MoS4W, 2D sheet, both in-plane lattice constants changed by +4% by r2SCAN → energy relative to the unstrained cell 48.55 meV/atom, mean in-plane stress, positive in tension 6.302 N/m
Co4GeSi3 in R3, +1% [11-20] uniaxial strain by SevenNet-0 (machine-learned potential) → energy relative to the unstrained cell 0.734 meV/atom, uniaxial stress, positive in tension 2.059 GPa